DFT results

1. Heusler Cu2ZrAl (Fm-3m): r2SCAN bulk elastic modulus 141 GPa
2. RbAgNO3F (Pnn2, orthorhombic): r2SCAN bulk elastic modulus 27 GPa
3. potassium barium ruthenium fluoride (KBaRuF6) (I-4, tetragonal): r2SCAN bulk elastic modulus 29 GPa
4. intermetallic Ni4Pd (I4/m, tetragonal): r²SCAN+rVV10 bulk elastic modulus 215 GPa